Calculations on WC2 in #180 with GGA-PBE yield a crystal density of 12.85 g cm⁻³, an average nearest-neighbor distance of 2.166 Å, a cell parameter a of 4.114 Å, a c-axis length of 5.499 Å and a ⟨d_NN⟩ (C site, 10-fold coordination) of 2.296 Å.
With MACE-MPA-0 (machine-learned potential), we obtain for Ba2SrHfTi2O9 in #65 (-1% biaxial strain in the (001) plane) a strain energy of 2.818 meV atom⁻¹ and an average in-plane stress (tensile positive) of -3.434 GPa.
Calculations on Ga4P3Sb in Amm2 (+1.5% uniaxial strain along [100]) with GFN1-xTB (tight binding) yield an atomic volume of 24.1 Å^3/atom.
Calculations on SnGeBi2S5 in R3m with rev-vdW-DF2 yield an atomic volume of 25.0 Å^3/atom.
With SevenNet-l3i5 (machine-learned potential), we obtain for AgLiTa2O6 in #146 a compression modulus of 106 GPa.
Calculations on FeSe in P4/nmm (-1.5% biaxial strain in the (001) plane) with rev-vdW-DF2 (remark: doubtful) yield an ε_zz (z normal to the (001) plane) of 1.406 %.
Calculations on AlInGa2O6 in #164 with GGA-PBEsol yield a CBM effective mass of 0.23 m₀.
With SevenNet-l3i5 (machine-learned potential), we obtain for PbSi2CGe2 in #44 (remark: without LO-TO splitting) a highest optical phonon frequency at Γ of 866 1/cm.
Calculations on Pb3Sn2Se2Te3 in I4mm (+1.5% uniaxial strain along [110]) with PET-MAD-S 1.6 (machine-learned potential) yield an atomic volume of 32.5 Å^3/atom.
Calculations on Na2H2OSe in #6 (at 4 GPa) with DFT-LDA yield a cell parameter a of 3.487 Å, a b lattice parameter of 3.755 Å, a c-axis length of 5.905 Å, a crystal density of 3.118 g cm⁻³, an average nearest-neighbor distance of 1.573 Å and a shortest bond length from H to its first coordination sphere of 0.978 Å.
Calculations on SnSiO3 in Pm-3m with r2SCAN meta-GGA (remark: without LO-TO splitting) yield a highest optical phonon frequency at Γ of 591 1/cm.
Calculations on In6AlAs4Sb3 in #44 (-0.5% biaxial strain in the (001) plane) with DFT-LDA yield a strain energy of 0.343 meV atom⁻¹ and an average in-plane stress (tensile positive) of -0.366 GPa.
With r2SCAN+D3(BJ)-ATM, we obtain for La2YAl3O9 in #164 (+1.6% uniaxial strain along [11-20]) a computed energy band gap of 3.62 eV.
Calculations on CaNb2O6 in #225 with SevenNet-0 (machine-learned potential) yield a lowest zone-center optical phonon frequency (negative if imaginary) of -179.5 1/cm.
With GLLB-SC, we obtain for CsO in #71 a computed energy band gap of 4.74 eV.
Calculations on Fe in I4/mmm (-1.2% biaxial strain in the (110) plane) with GGA-PBEsol yield a N(E) within ~0.4 eV of E_F of 1.354 states/eV per atom, a maximum local spin moment of 1.171 μ_B, a strain energy of 3.431 meV atom⁻¹ and an average in-plane stress (tensile positive) of -3.829 GPa. Experimentally, unstrained Fe (γ (fcc)) has an ordered moment of 0.7 μB (for Fe, precipitates in fcc copper, 1.5-4.6 K, neutron diffraction).